Calculated properties

Mn3O4F2 in P4_2/mnm | r2SCAN+U | ρ: 4.71 g/cm3 | DOS at EF: 0.121 per eV per atom